1. one Ca atom on suspended single-layer 1T-SnS2 with a closest-spaced pair of V_S, one per face, at the transition state for passing through: r2SCAN+rVV10 deformation energy of the sheet 4.72 eV
2. H-covered InP(001)-2×2, reaction GaCl3(g) + H* → GaCl2* + HCl(g) (exchange with a surface group; the molecule's Cl atom bonds to the surface group's H atom, and the rest of the molecule stays on the surface) at a surface P atom, one H on each dimer, 1.39 nm² cell: r2SCAN+rVV10 (remark: not checked against measurements) adsorption energy before reaction (negative if bound) -1.90 eV, reaction energy (from the separated reactants to the separated products) 0.30 eV, reaction energy (from the separated reactants to the adsorbed products, before desorption) -0.08 eV, desorption energy of the gaseous product 0.38 eV
3. reaction AlCpI2* → AlI2* + (Cp)* on Al-terminated NiAl(100): harmonic transition-state theory on RPBE//rev-vdW-DF2 (remark: an adsorbate's ring lies on the surface, and has nearly left its metal) log10 of the forward rate constant in s⁻¹ (200 °C) 13.0, log10 of the forward rate constant in s⁻¹ (300 °C) 13.1, log10 of the forward rate constant in s⁻¹ (400 °C) 13.1
4. Ni (Fm-3m), Ta on Ni's site at the 1/2⟨110⟩ edge dislocation, Burgers vector 1/2⟨110⟩, line along ⟨112⟩, glide plane (111), one defect per 8.7 Å of line: RPBE distance from Ta to its nearest atom (in the bulk) 2.55 Å, Löwdin charge of Ta (in the bulk) -0.16 e, Hirshfeld moment of Ta (in the bulk) 0.19 μB
5. P on Si's site with added H near the interface of pseudomorphic Si0.5Ge0.5 on Si(001), 3.4 Å into the Si from interface 1: DFT-r2SCAN (remark: one site in one model; the passivant doesn't stay bonded at the defect; its depth differs with its charge; not checked against measurements) passivation reaction energy (negative if exothermic) exchanging atoms with H2 molecules (Fermi level at mid-gap of Si0.5Ge0.5) 0.92 eV
6. pristine amorphous HfO2 surface, ligand transfer O* + MoF6 → O-MoF5* + F*, which hands F to a top Hf atom (originally bonded to 5 O), 1.19 nm² cell: rev-vdW-DF2//r2SCAN+rVV10 (remark: not checked against measurements; one patch of a glass that a learned potential made) adsorption energy before reaction (negative if bound) -2.38 eV, reaction energy (from the separated reactants to the product) -2.86 eV, reaction energy (from the separated reactants to the product, at the best site found) -3.02 eV
7. [CH3][N]1[SiH]2[N]([CH3])[C]12[CH3] adsorbed on Ni/Si-terminated NiSi(010) (axes b < a < c): detailed balance with unit sticking on optB88-vdW//rev-vdW-DF2 (remark: the same calculation in rev-vdW-DF2 missed its lab check on binding energies; a pose with a barely broken bond is lower; some starts fell apart, so it may be short-lived) log10 of the desorption rate constant in s⁻¹ (200 °C) -12.2, log10 of the desorption rate constant in s⁻¹ (300 °C) -6.3, log10 of the desorption rate constant in s⁻¹ (400 °C) -2.2
8. polar orthorhombic (Pca21) HfO2 with Y on 6.25% of the cation sites and Nb on 6.25% of the cation sites, clamped to the polar phase's (001) plane at +2% biaxial strain, in its own lowest orientation, one quasi-random Hf28Y2Nb2O64 cell: r2SCAN+rVV10 mean Bader charge of Y 2.25 e, mean Bader charge of Hf 2.73 e, mean Bader charge of Nb 2.88 e, mean Bader charge of O -1.36 e
9. molecular N2 at an interstitial site in a-Ga-Zn-O (Ga:Zn atomic ratio 2:1), mean over sites beside voids: DD-PBE0 (remark: a learned potential made the glass; not checked against measurements; a lower hop is often missed; one hop doesn't show how mobile it is) lowest single-hop barrier (charge 0, N2 moves to another place) 1.41 eV
10. zircon-type ZrSiO4, silicon vacancy, net spin 2 μB at charge 0 and 1 μB at charge -1: DFT-r2SCAN (remark: the same atoms are lower as another defect; such values missed their lab check) emission width at 0 K (electron capture at charge 0) 0.63 eV
11. proton-transfer transition state of the gas-phase ligand exchange TaBr5 + (CH3)2NNH2 → Ta(CH3N(CH3)NH)Br4 + HBr, singlet path: ωB97X-D3(BJ) H-Br distance (forming bond) 1.57 Å, H-Br Mayer bond order (forming bond) 0.67
12. InGaZnO4, recoiling O atom, layered, Ga/Zn-ordered structure, axes b < a < c, bonded to 3 In and 1 Zn, 182-atom cell at 0 K, kicked along [-0.74 1 -0.52], 51° from pointing at a bonded neighbour, on a line that passes 0.7 Å from the Ga atom 3.8 Å ahead, one trajectory after a recoil of 17.2 eV: r2SCAN molecular dynamics number of vacant Ga sites left 0.00, number of vacant In sites left 0.00, number of vacant O sites left 1, number of vacant Zn sites left 0.00, number of atoms left out of place (interstitial, shifted or on another element's site) 2, number of atoms that took a like atom's site 0.00
13. monoclinic ZrO2 (P21/c), platinum-on-zirconium substitution, net spin 0 μB at charge 0 and 1 μB at charge -1: DFT-HSE06 (remark: one charge is never the lowest (negative U); such barriers missed their lab check, and real ones can be far lower) Marcus capture barrier (electron capture at charge 0) 0.04 eV
14. HF-assisted water attack on B(OH)2–OSi(OH)3 with B–O bond rupture in the aqueous phase (molecular model of borosilicate glass), 3 further explicit waters, etchant at 1 mol/L, associative path: PBE0-D3(BJ)/SMD//B3LYP-D4 (remark: this method missed its lab check) Gibbs energy of the intermediate relative to the separated reactants (adduct, 25 °C) 35.5 kJ/mol
15. the aqueous reaction Si(OH)3(OBF(OH)) + H2O2 → BF(OH)(OOH) + Si(OH)4, undissociated molecules at 1 mol/L in pure water, no explicit solvent: LC-ωPBE-D3(BJ)/SMD//B3LYP-D4 (remark: checked against only a few measurements) Gibbs energy of reaction at 25 °C 11.5 kJ/mol
16. isolated Ti adatom on Pt(100): r2SCAN+rVV10 (remark: the adatom is metastable, as it's lower once it enters or rearranges the surface) energy change on exchange with a surface atom -0.055 eV
17. gas-phase proton-transfer reaction SiH2ClOCH3 + CH3OH → SiH2(OCH3)2 + HCl: ωB97M-V//ωB97X-D3(BJ) (remark: this method missed its lab check on activation energies; part of the path wasn't followed, so the barrier may be higher) activation enthalpy at 298 K (from separated reactants, singlet path) 41.6 kJ/mol
18. a shorted capacitor of polar (Pca21) Hf0.5Zr0.5O2 (001) between Cu(110) electrodes, 8 cation planes thick, ordered alloy, fcc Cu strained to fit the film, abrupt single-domain model, polarization counted from cubic fluorite: LDA on r2SCAN+rVV10 geometries (remark: the same calculation in r2SCAN+rVV10 missed its lab check; includes any change in the interface's bonding) change in the electron barrier on polarization switching (pointing away from the electrode minus toward it) -0.42 eV
19. 5-atom Sb cluster on the bare ZrN(100) surface, lowest form found, unreacted with the surface: DFT-PBEsol (remark: the same calculation in r2SCAN+rVV10 missed its lab check; the flat form isn't level) binding energy per atom against isolated adatoms (positive if bound) -0.10 eV, energy to detach one atom as an isolated adatom -0.18 eV, binding energy per atom against free atoms (positive if bound) 3.41 eV, energy to split into adsorbed clusters of 3 and 2 atoms 0.81 eV
20. surface dissociation step CH2CCHCO* + * → CHCCHCO* + H* on Al/Ru-terminated RuAl(110): harmonic transition-state theory on RPBE//rev-vdW-DF2 log10 of the forward rate constant in s⁻¹ (200 °C) 12.8, log10 of the forward rate constant in s⁻¹ (300 °C) 12.8, log10 of the forward rate constant in s⁻¹ (400 °C) 12.9, log10 of the backward rate constant in s⁻¹ (300 °C, per site at unit coverages) 7.0
21. Ta(110) with 0.8 Cl/nm² on the terrace, etch step *TaOCl + *Cl → TaOCl2(g) (the Ta is an adatom, and takes Cl from the terrace), 1.23 nm² cell: r2SCAN+rVV10 (remark: not checked against measurements; a higher saddle may lie on the way; the open-shell product is less sure) overall barrier (largest rise from any state to a later one, desorption included) 5.90 eV
22. Si, bismuth at a substitutional site next to a silicon vacancy, charge +1, spin 1, about Cs symmetry, nucleus: Si with 4 Si at 2.36 Å, 5.92 Å from the atom with the most spin, mean of 2 alike: DD-PBE0 on HSE06 geometries (remark: the ground state is unsure; the isotropic part lacks core polarization) isotropic ²⁹Si hyperfine coupling a -4.16 MHz, axial ²⁹Si hyperfine coupling b (A∥ = a + 2b) -1.15 MHz
23. gas-phase ligand exchange MoO2(acac)2 + SiH(CH3)3 → MoH(O)2(acac) + Si(CH3)3(OC(CH3)(CHC(CH3)(O))), acac: acetylacetonate: r2SCAN-D4//ωB97X-D3(BJ) (remark: not checked against measurements; part of the path wasn't followed, so the barrier may be higher) activation enthalpy at 298 K (from separated reactants, singlet path) 130.7 kJ/mol
24. a shorted capacitor of polar (Pca21) HfO2 (001) between LaO-ended LaNiO3(001) electrodes, 8 cation planes thick, cubic perovskite LaNiO3 strained to fit the film, abrupt single-domain model, polarization counted from cubic fluorite: RPBE on r2SCAN+rVV10 geometries (remark: the same calculation in HSE06 missed its lab check; the electrode is strained by up to 6.6%; an electrode reconstructed) electron barrier (interface that the polarization points away from) 3.12 eV, electron barrier (interface that the polarization points toward) 2.80 eV, hole barrier (interface that the polarization points away from) 1.40 eV, hole barrier (interface that the polarization points toward) 1.72 eV
25. GaN (gallium nitride), boron-on-gallium substitution next to an oxygen-on-nitrogen substitution, charge +1, Cs symmetry: DFT-r2SCAN mean distance from B to 3 N neighbours (for the defect's B) 1.532 Å, mean distance from O to 3 Ga neighbours (for the defect's O) 1.929 Å, net spin moment 0 μB
26. interstitial Sb atom in sp²-bonded a-BN, mean over cells' lowest sites: PBEsol on r2SCAN geometries (remark: not checked against measurements; the glass is a bond-switching model; inside a band) transition level above valence band (+3/+2) -0.24 eV
27. gaseous SiH2(NiPr2), name: (diisopropylamido)dihydridosilicon: binary-encounter-Bethe (BEB) theory on Hartree-Fock orbitals with an ωB97M-V threshold (remark: this method missed its lab check) peak total electron-impact ionization cross section 21.7 Å²
28. α-cristobalite SiO2(101) slab bearing 4.9 single silanols (≡Si-OH) per square nanometer of surface, band of the O-H stretch of hydrogen-bonded OH bonded to Hf (one mode per cell) at the reacting site before the step O-Hf(C5H5)(OH)2* + H2O → O-Hf(OH)3* + CpH (earlier: HfCp(NMe2)3 binds at O-H and loses NMe2 as HNMe2, then H2O replaces the grafted group's NMe2 with OH, releasing HNMe2 (twice)), 1.6 nm² cell: r2SCAN+rVV10 (remark: such values missed their lab check in r2SCAN+rVV10; rough for a hydrogen-bonded group) anharmonic wavenumber (Morse estimate) 3458 cm-1
29. transition state for gas-phase ligand exchange between BBr3 and Al(CH3)2Cl to give BBr2Cl and Al(CH3)2Br, singlet path, step 2 of 2: ωB97X-D3(BJ) B-Br distance (bond that the reaction breaks) 2.78 Å, B-Br Mayer bond order (bond that the reaction breaks) 0.24, Al-Cl distance (bond that the reaction breaks) 2.53 Å, Al-Cl Mayer bond order (bond that the reaction breaks) 0.34, B-Cl distance (bond that the reaction forms) 1.81 Å, B-Cl Mayer bond order (bond that the reaction forms) 1.07
30. Langmuir–Hinshelwood step MoI4* + H* → MoI3* + HI* on the Si-terminated (10-11) plane of hexagonal-phase MoSi2: harmonic transition-state theory on rev-vdW-DF2 (remark: this method missed its lab check on barriers; the surface itself rearranges; the path's real top is probably higher; only an estimate, as no saddle converged; further bonds break past the saddle) log10 of the forward rate constant in s⁻¹ (200 °C, per site at unit coverages) 1.7, log10 of the forward rate constant in s⁻¹ (300 °C, per site at unit coverages) 3.9, log10 of the forward rate constant in s⁻¹ (400 °C, per site at unit coverages) 5.4, log10 of the backward rate constant in s⁻¹ (300 °C, per site at unit coverages) 12.2
31. monoclinic As2Se3 (C2/m), barium-on-arsenic substitution, on the 4i site with 6 Se neighbours at a mean 2.68 Å: r2SCAN+rVV10 distance from the Ba atom to its nearest neighbour, Se (charge +1) 3.06 Å, displacement of the Ba atom from the lattice site (charge +1) 1.41 Å, distance from the Ba atom to its nearest neighbour, Se (charge -1) 3.01 Å, displacement of the Ba atom from the lattice site (charge -1) 0.98 Å
32. bare, unpassivated (100) TiN, Br atom (bonded to Ti of the surface) of reacted SiBr4 (split into Br3Si (on Ti) and Br (on Ti)), coverage 0.86 per nm²: r2SCAN+rVV10 (remark: other products may be lower) bond length Br-Ti (to the surface) 2.51 Å, height above the adsorbate-free surface's top heavy atom 2.6 Å